Simulation summary

[r²SCAN] Ru2Al3 (space group I4/mmm, #139), Os2Al3 structure, sheared on the (010) plane in the [100] direction, all other stresses zero (remark: this method missed its lab check; in r2SCAN an instability sets in before the peak): τ_ideal (true shear stress, first peak) = 28.3 GPa, ideal-strength-to-shear-modulus ratio = 0.204